First-principles data

At the DD-PBE0 on HSE06 geometries level, a Ga antisite on the As site paired with a N dopant on an As site in ZB AsGa (charge +1, spin 1/2, about C1 symmetry, nucleus: As with 4 Ga at 2.44 to 2.46 Å, 4.06 Å from the atom with the most spin) (remark: rough, as it's sensitive to the k-mesh) shows a ⁷⁵As nuclear quadrupole coupling constant of 7.57 MHz.